Computed values

Crystal & Symmetry & Case & Functional & Density of states within about 0.2 eV of the Fermi level [states/eV per atom] \\
\hline
TaReSe$_{4}$ & No. 187 & under 0.5 GPa pressure & optB88-vdW & 0.767 \\
IrRh$_{2}$NiAl$_{4}$ & No. 25 & - & r²SCAN & 0.392 \\